{"formula": "MoBO3", "sg": "R-3c, rhombohedral", "case": "temperature: 300, mass of: Mo, mass: 45.0", "xc": "Boltzmann equation in r²SCAN+U, with Mo's mass set to 45", "remark": "without scattering by spins", "b-axis κL at room temperature (r2SCAN+U, phonon BTE, one element's mass altered) [W/m·K]": 44.46, "phonon thermal conductivity in the c direction at room temperature from the BTE with r2SCAN+U force constants and an artificial mass for one element [W/m·K]": 41.60}
{"formula": "langbeinite-type Cs2Ni2Mo3O12", "case": "temperature: 300, mass of: Cs, mass: 23.0", "xc": "Boltzmann equation in r²SCAN+U, with Cs's mass set to 23", "remark": "without scattering by spins", "b-axis κL at room temperature (r2SCAN+U, phonon BTE, one element's mass altered) [W/m·K]": 1.02, "phonon thermal conductivity in the c direction at room temperature from the BTE with r2SCAN+U force constants and an artificial mass for one element [W/m·K]": 1.02}
{"formula": "BeCoCr4O8", "sg": "F-43m, cubic", "case": "temperature: 300, mass of: Be, mass: 24.3", "xc": "Boltzmann equation in r²SCAN+U, with Be's mass set to 24.3", "remark": "without scattering by spins", "b-axis κL at room temperature (r2SCAN+U, phonon BTE, one element's mass altered) [W/m·K]": 15.62, "phonon thermal conductivity in the c direction at room temperature from the BTE with r2SCAN+U force constants and an artificial mass for one element [W/m·K]": 15.62}
{"formula": "delafossite AgFeO2", "sg": "R-3m, rhombohedral", "case": "temperature: 300, mass of: Ag, mass: 23.0", "xc": "Boltzmann equation in r²SCAN+U, with Ag's mass set to 23", "remark": "without scattering by spins", "b-axis κL at room temperature (r2SCAN+U, phonon BTE, one element's mass altered) [W/m·K]": 20.50, "phonon thermal conductivity in the c direction at room temperature from the BTE with r2SCAN+U force constants and an artificial mass for one element [W/m·K]": 28.28}